First-principles data

TaWGe2Si2 [Cm]
functional: LAK
remark: doubtful: it includes the strain energy of another functional's geometry
ΔE_mix vs. Cm WGeSi and Cm TaGeSi: 6.007 meV per atom

Mg2Ge3O8, (100) slab, about 10 Å thick (on the ordered crystal's own axes), with Sn for the outermost Mg
functional: HSE06@PBE
E_vac − E_CBM: 2.33 eV